DFT results

- amorphous silicon nitride with 20 at.% incorporated H (SiN:H, simulated as Si44N62H26), one H2O molecule, at the migration bottleneck of one glass model, inside a ring with 9 Si and 9 N members, centred 1.4 Å from the nearest atom before gas insertion, tightest contact 1.49 Å from guest H to host N: r2SCAN+rVV10 (remark: not checked against measurements; the glass is a bond-switching model; for the intact gas, which may also react with the glass) gas permeation barrier, taken as the maximum insertion energy along the easiest path through the glass with respect to the free gas 0.93 eV, diffusion barrier (highest point on the lowest-barrier path through the glass, relative to the lowest-energy site) 1.75 eV, ZPE correction to the permeation barrier 0.11 eV
- amorphous ZrO2, one Ar atom, at one cell's bottleneck, in a ring of 5 Zr and 5 O atoms, centred 1.75 Å from the nearest atom of the undisturbed glass, closest contact Ar to O 2.45 Å: r2SCAN+rVV10 (remark: not checked against measurements; a learned potential made the glass; bonds of the glass change; a lower path may be missing) gas permeation barrier, taken as the maximum insertion energy along the easiest path through the glass with respect to the free gas 5.27 eV, diffusion barrier (highest point on the lowest-barrier path through the glass, relative to the lowest-energy site) 3.96 eV, ZPE correction to the permeation barrier 0.04 eV
- phosphosilicate glass with one P to eight Si (modelled as Si32P4O74), one H2O molecule, at one cell's bottleneck, in a ring of 9 Si, 2 P and 11 O atoms, centred 1.54 Å from the nearest atom of the undisturbed glass, closest contact H to O 1.61 Å: PBE0-D3(BJ) on r2SCAN+rVV10 geometries (remark: not checked against measurements; the glass is a bond-switching model) gas permeation barrier, taken as the maximum insertion energy along the easiest path through the glass with respect to the free gas 0.34 eV, diffusion barrier (highest point on the lowest-barrier path through the glass, relative to the lowest-energy site) 0.80 eV
- amorphous phase of SiO2, one H2 molecule, at the migration bottleneck of one glass model, inside a ring with 7 Si and 7 O members, centred 2.05 Å from the nearest atom before gas insertion, tightest contact 2.40 Å from guest H to host O: PBE0-D3(BJ) on r2SCAN+rVV10 geometries (remark: not checked against measurements; a learned potential made the glass) gas permeation barrier, taken as the maximum insertion energy along the easiest path through the glass with respect to the free gas 0.26 eV, diffusion barrier (highest point on the lowest-barrier path through the glass, relative to the lowest-energy site) 0.41 eV
- organosilicate glass (SiCOH) with CH2 as a quarter of its bridges (modelled as Si32C16O48H32), one H2 molecule, at one cell's bottleneck, in a ring of 9 Si, 3 C and 6 O atoms, centred 1.06 Å from the nearest atom of the undisturbed glass, closest contact H to H 1.94 Å: rev-vdW-DF2 on r2SCAN+rVV10 geometries (remark: not checked against measurements; the glass is a bond-switching model) gas permeation barrier, taken as the maximum insertion energy along the easiest path through the glass with respect to the free gas 0.44 eV, diffusion barrier (highest point on the lowest-barrier path through the glass, relative to the lowest-energy site) 0.56 eV
- hydrogenated amorphous silicon carbonitride (SiCN:H) with 39% H (modelled as Si36N22C28H54), one CO molecule, at one cell's bottleneck, in a ring of 12 Si, 5 C and 7 N atoms, centred 1.38 Å from the nearest atom of the undisturbed glass, closest contact C to H 2.02 Å: r2SCAN+rVV10 (remark: not checked against measurements; the glass is a bond-switching model; for the intact gas, which may also react with the glass) gas permeation barrier, taken as the maximum insertion energy along the easiest path through the glass with respect to the free gas 1.31 eV, diffusion barrier (highest point on the lowest-barrier path through the glass, relative to the lowest-energy site) 1.68 eV, ZPE correction to the permeation barrier 0.05 eV
- hydrogenated amorphous silicon carbide (SiC:H) with 42% H (modelled as Si40C44H60), one Ar atom, at one cell's bottleneck, centred 1.6 Å from the nearest atom of the undisturbed glass, closest contact Ar to H 2.02 Å: rev-vdW-DF2 on r2SCAN+rVV10 geometries (remark: not checked against measurements; the glass is a bond-switching model) gas permeation barrier, taken as the maximum insertion energy along the easiest path through the glass with respect to the free gas 1.45 eV, diffusion barrier (highest point on the lowest-barrier path through the glass, relative to the lowest-energy site) 1.33 eV
- fluorosilicate glass (SiOF) with 7% F (modelled as Si36F8O68), one H2O molecule: rev-vdW-DF2 on r2SCAN+rVV10 geometries (remark: not checked against measurements; the glass is a bond-switching model; in some cells one of the path's saddles is unconfirmed, so the barrier may be too low) median permeation barrier over 5 cells (highest point on the lowest-barrier path through the glass, relative to the free gas) 0.04 eV, diffusion energy barrier ΔE_diff (top of the easiest pathway through the glass, with the lowest-energy site as zero), median value for 5 cells 0.46 eV
- OSG (SiCOH) with one methyl group per three Si atoms (modeled as Si30C10O55H30), one CO2 molecule, one amorphous cell, at the diffusion path's bottleneck, nearest atom 2.33 Å from its center in the gas-free matrix, minimum penetrant–matrix distance O–H 2.23 Å: PBE0-D3(BJ) on r2SCAN+rVV10 geometries (remark: not checked against measurements; the glass is a bond-switching model) gas permeation barrier, taken as the maximum insertion energy along the easiest path through the glass with respect to the free gas -0.08 eV, diffusion barrier (highest point on the lowest-barrier path through the glass, relative to the lowest-energy site) 0.25 eV
- amorphous phase of HfO2, one He atom, at the migration bottleneck of one glass model, inside a ring with 4 Hf and 4 O members, centred 1.38 Å from the nearest atom before gas insertion, tightest contact 1.94 Å from guest He to host O: r2SCAN+rVV10 (remark: not checked against measurements; a learned potential made the glass; bonds of the glass change) gas permeation barrier, taken as the maximum insertion energy along the easiest path through the glass with respect to the free gas 2.25 eV, diffusion barrier (highest point on the lowest-barrier path through the glass, relative to the lowest-energy site) 1.86 eV, ZPE correction to the permeation barrier 0.09 eV
- borophosphosilicate glass with three B and two P to 14 Si (modelled as Si28B6P4O75), one CO molecule, at one cell's bottleneck, in a ring of 5 Si, 1 B, 1 P and 7 O atoms, centred 2.03 Å from the nearest atom of the undisturbed glass, closest contact C to O 2.41 Å: rev-vdW-DF2 on r2SCAN+rVV10 geometries (remark: not checked against measurements; the glass is a bond-switching model) gas permeation barrier, taken as the maximum insertion energy along the easiest path through the glass with respect to the free gas 0.82 eV, diffusion barrier (highest point on the lowest-barrier path through the glass, relative to the lowest-energy site) 1.04 eV
- organosilicate glass (SiCOH) with CH3/Si = 2/3 (Si27C18O45H54 model), one He atom, bottleneck of one cell, ring atoms: 13 Si and 13 O, center to nearest atom of unperturbed glass: 1.48 Å, shortest contact: 2.21 Å for He–H: PBE0-D3(BJ) on r2SCAN+rVV10 geometries (remark: not checked against measurements; the glass is a bond-switching model) gas permeation barrier, taken as the maximum insertion energy along the easiest path through the glass with respect to the free gas 0.16 eV, diffusion barrier (highest point on the lowest-barrier path through the glass, relative to the lowest-energy site) 0.21 eV
- amorphous SiBCN with 8% H (modelled as Si28B24N54C8H10), one He atom, at one cell's bottleneck, in a ring of 5 Si, 2 B and 7 N atoms, centred 1.64 Å from the nearest atom of the undisturbed glass, closest contact He to H 1.75 Å: PBE0-D3(BJ) on r2SCAN+rVV10 geometries (remark: not checked against measurements; the glass is a bond-switching model) gas permeation barrier, taken as the maximum insertion energy along the easiest path through the glass with respect to the free gas 0.22 eV, diffusion barrier (highest point on the lowest-barrier path through the glass, relative to the lowest-energy site) 0.27 eV
- amorphous phase of Al2SiO5, one triplet O2 molecule, bottleneck of one simulation box, ring composition Al4Si2O6, nearest atom of the unperturbed glass 1.46 Å from the center, minimum guest–host separation r(O···O) = 2.38 Å: PBE0-D3(BJ) on r2SCAN+rVV10 geometries (remark: not checked against measurements; a learned potential made the glass; the search can miss sites where the gas takes an electron or reacts) gas permeation barrier, taken as the maximum insertion energy along the easiest path through the glass with respect to the free gas 2.74 eV, diffusion barrier (highest point on the lowest-barrier path through the glass, relative to the lowest-energy site) 2.65 eV
- Si40O40N18C10H14 model of amorphous SiOCN with 11 at.% hydrogen, one Kr atom, at the bottleneck of one simulation cell, in a ring of 11 Si, 2 C, 2 N and 7 O atoms, centered 2.29 Å from the nearest atom of the unperturbed glass, shortest contact Kr–H 2.47 Å: rev-vdW-DF2 on r2SCAN+rVV10 geometries (remark: not checked against measurements; the glass is a bond-switching model) gas permeation barrier, taken as the maximum insertion energy along the easiest path through the glass with respect to the free gas 0.71 eV, diffusion barrier (highest point on the lowest-barrier path through the glass, relative to the lowest-energy site) 1.02 eV
- amorphous phase of Ta2O5, one H2 molecule, at the migration bottleneck of one glass model, inside a ring with 6 Ta and 6 O members, centred 1.74 Å from the nearest atom before gas insertion, tightest contact 2.11 Å from guest H to host O: PBE0-D3(BJ) on r2SCAN+rVV10 geometries (remark: not checked against measurements; a learned potential made the glass; bonds of the glass change) gas permeation barrier, taken as the maximum insertion energy along the easiest path through the glass with respect to the free gas 1.37 eV, diffusion barrier (highest point on the lowest-barrier path through the glass, relative to the lowest-energy site) 1.58 eV
- amorphous phase of Si4O5N2, one NO molecule, diffusion bottleneck of a single cell, ring with 7 Si, 2 N and 5 O, center 1.81 Å from the nearest atom of the guest-free host, shortest contact d(N–O) = 2.17 Å: rev-vdW-DF2 on r2SCAN+rVV10 geometries (remark: not checked against measurements; a learned potential made the glass; the search can miss sites where the gas takes an electron or reacts) gas permeation barrier, taken as the maximum insertion energy along the easiest path through the glass with respect to the free gas 2.21 eV, diffusion barrier (highest point on the lowest-barrier path through the glass, relative to the lowest-energy site) 2.45 eV
- Si22C22O33H66 supercell representing low-k OSG (SiCOH) with one terminal methyl per Si, one NH3 molecule, at the limiting aperture of a single model cell, centered 1.61 Å from the closest atom of the undeformed glass, with a nearest contact of 1.97 Å from diffusant H to network H: rev-vdW-DF2 on r2SCAN+rVV10 geometries (remark: not checked against measurements; the glass is a bond-switching model; one of the path's saddles is unconfirmed, so the barrier may be too low; a lower path may be missing; the top is approximate, as no saddle converged) gas permeation barrier, taken as the maximum insertion energy along the easiest path through the glass with respect to the free gas 0.05 eV, diffusion barrier (highest point on the lowest-barrier path through the glass, relative to the lowest-energy site) 0.43 eV
- a-SiOₓ (x = 1.75, Si40O70 model), one H2O molecule, at the migration bottleneck of one glass model, inside a ring with 7 Si and 6 O members, centred 1.98 Å from the nearest atom before gas insertion, tightest contact 1.80 Å from guest H to host O: r2SCAN on r2SCAN+rVV10 geometries (remark: not checked against measurements; the glass is a bond-switching model) gas permeation barrier, taken as the maximum insertion energy along the easiest path through the glass with respect to the free gas 0.54 eV, diffusion barrier (highest point on the lowest-barrier path through the glass, relative to the lowest-energy site) 0.95 eV
- hydrogenated amorphous silicon carbonitride (SiCN:H) with 21% H (modelled as Si46N32C26H28), one CO molecule, at one cell's bottleneck, in a ring of 11 Si, 7 C and 4 N atoms, centred 1.87 Å from the nearest atom of the undisturbed glass, closest contact O to H 2.07 Å: r2SCAN+rVV10 (remark: not checked against measurements; the glass is a bond-switching model; for the intact gas, which may also react with the glass) gas permeation barrier, taken as the maximum insertion energy along the easiest path through the glass with respect to the free gas 0.49 eV, ZPE correction to the permeation barrier 0.04 eV
- amorphous Si2N2O, one H2O molecule, at one cell's bottleneck, in a ring of 7 Si, 6 N and 1 O atoms, centred 0.96 Å from the nearest atom of the undisturbed glass, closest contact H to O 1.38 Å: r2SCAN+rVV10 (remark: not checked against measurements; a learned potential made the glass; for the intact gas, which may also react with the glass) gas permeation barrier, taken as the maximum insertion energy along the easiest path through the glass with respect to the free gas 2.70 eV, diffusion barrier (highest point on the lowest-barrier path through the glass, relative to the lowest-energy site) 3.14 eV, ZPE correction to the permeation barrier 0.12 eV
- C96H54 model of a-C:H at 36 at% H, one CH4 molecule, at the limiting aperture of a single model cell, centered 1.52 Å from the closest atom of the undeformed glass, with a nearest contact of 1.38 Å from diffusant H to network H: PBE0-D3(BJ) on r2SCAN+rVV10 geometries (remark: not checked against measurements; the glass is a bond-switching model) gas permeation barrier, taken as the maximum insertion energy along the easiest path through the glass with respect to the free gas 3.49 eV, diffusion barrier (highest point on the lowest-barrier path through the glass, relative to the lowest-energy site) 3.85 eV
- amorphous phase of HfSiO4, one Kr atom, bottleneck of one cell, ring = 1 Hf + 5 Si + 6 O, d(bottleneck center–nearest atom) = 1.86 Å in the unperturbed host, guest–host d_min = 2.58 Å for Kr···O: r2SCAN on r2SCAN+rVV10 geometries (remark: not checked against measurements; a learned potential made the glass) gas permeation barrier, taken as the maximum insertion energy along the easiest path through the glass with respect to the free gas 3.30 eV, diffusion barrier (highest point on the lowest-barrier path through the glass, relative to the lowest-energy site) 2.84 eV
- a-Si:H with 10 at.% H (H12Si108 model), one CH4 molecule, limiting constriction of one cell, ring size 11 (all Si), centered 2.05 Å from the closest atom of the pristine network, d_min(H–Si) = 1.78 Å: r2SCAN+rVV10 (remark: not checked against measurements; a learned potential made the glass; bonds of the glass change; a lower path may be missing) gas permeation barrier, taken as the maximum insertion energy along the easiest path through the glass with respect to the free gas 5.01 eV, diffusion barrier (highest point on the lowest-barrier path through the glass, relative to the lowest-energy site) 5.17 eV, ZPE correction to the permeation barrier 0.08 eV
- amorphous phase of AlN, one H2 molecule, at the migration bottleneck of one glass model, inside a ring with 3 Al and 3 N members, centred 1.63 Å from the nearest atom before gas insertion, tightest contact 1.67 Å from guest H to host N: rev-vdW-DF2 on r2SCAN+rVV10 geometries (remark: not checked against measurements; a learned potential made the glass; for the intact gas, which may also react with the glass) gas permeation barrier, taken as the maximum insertion energy along the easiest path through the glass with respect to the free gas 4.85 eV, diffusion barrier (highest point on the lowest-barrier path through the glass, relative to the lowest-energy site) 4.24 eV